{"formula": "wurtzite AlN", "sg": "P63mc", "case": "Zr on Al's site next to a vacancy of Al, charge -1, spin 1/2, about C1 symmetry, nucleus: N with 4 Al at 1.89 to 1.90 Å, 2.89 Å from the atom with the most spin, the lower in isotropic coupling's size of 2 such", "xc": "PBEsol on HSE06 geometries", "isotropic part of the nitrogen-14 hyperfine tensor [MHz]": 2.83, "¹⁴N anisotropic hyperfine constant b (A∥ = a + 2b) [MHz]": 2.02, "¹⁴N nuclear quadrupole coupling constant [MHz]": -0.05, "local spin population from Voronoi analysis [electrons]": 0.037}
{"formula": "WSi2", "sg": "I4/mmm, No. 139", "case": "Be hopping between interstitial positions", "xc": "r²SCAN", "net atomic charge of Be from Bader analysis, lowest-energy state [e]": 1.39, "magnetic moment of the beryllium atom in the minimum-energy configuration [μ_B]": 0, "ΔV_rel (ground state) [Å3]": 9.2, "shortest Be-Si distance in the lowest-energy state [angstrom]": 2.01, "shortest Be-W distance in the lowest-energy state [angstrom]": 2.50}